Computed values

* YHBr2 (space group P63/mmc), +2.4% biaxial strain in the (0001) plane, other dimensions held: HSE06+D3 lowest zone-center optical phonon frequency (negative if imaginary) 11.03 cm⁻¹
* CoRhAg2Te8 (space group C2/m): MS1 calculated electronic band gap 0.00 eV